Computed values

CeDyS3 in Pnma by DFT (r2SCAN) => elastic constant (C44) 43.8 GPa, elastic constant (C55) 41.9 GPa, elastic constant (C66) 50.4 GPa
BaHg3Sb in I4mm by r²SCAN+rVV10 => states at the Fermi level 0.18 per eV per atom